Computed values

With r2SCAN, we obtain for cubic Cd₄SO₃ (space group Pm-3m) (remark: doubtful: the cell and its end members may not have kept one structure) an enthalpy of mixing ΔH_mix from the Fm-3m end members CdO and CdS of 162.7 meV/atom.